Simulation summary

Al5Sb3Te3 (space group Pmm2, #25) by r2SCAN+rVV10 → incompressibility 41 GPa
Bi2S3O12 (space group P21/c, #14) by r2SCAN → number of electrons in occupied 6s states per Bi atom 1.9, DOS-weighted average of E − E_VBM over occupied Bi 6s states -8.01 eV, number of electrons in occupied 6p states per Bi atom 1.1, DOS-weighted average of E − E_VBM over occupied Bi 6p states -5.42 eV, number of electrons in occupied 3p states per S atom 1.2, DOS-weighted average of E − E_VBM over occupied S 3p states -6.21 eV
Ni2LaAsP (space group P4/nmm, #129) by r2SCAN → incompressibility 133 GPa
CdCa2SrBr8 (space group P2/m, #10) by r2SCAN+rVV10 → number of electrons in occupied 4d states per Cd atom 10, DOS-weighted average of E − E_VBM over occupied Cd 4d states -7.00 eV, number of electrons in occupied 4p states per Br atom 5.7, DOS-weighted average of E − E_VBM over occupied Br 4p states -1.19 eV